According to r2SCAN+rVV10 on rescaled rev-vdW-DF2 geometries, subsurface interstitial H under the ferromagnetic Co(0001) surface (the most weakly bound atom of an adsorbed layer of 14.7 H atoms/nm² (7 per cell), with the others left on the surface, most stable site 2.15 to 4.3 Å deep) (remark: the same calculation in rev-vdW-DF2 missed its lab check on pure metals) has an energy referenced to hydrogen adsorbed on the surface of 0.53 eV.

At the rev-vdW-DF2 level, interstitial hydrogen just below the palladium (111) surface (H coverage 15.1 atoms/nm² (9 per cell), most weakly bound atom at its most stable subsurface site within 2.15 Å of the surface, the rest staying adsorbed) (remark: this method missed its lab check on pure metals) shows an energy referenced to hydrogen adsorbed on the surface of 0.38 eV.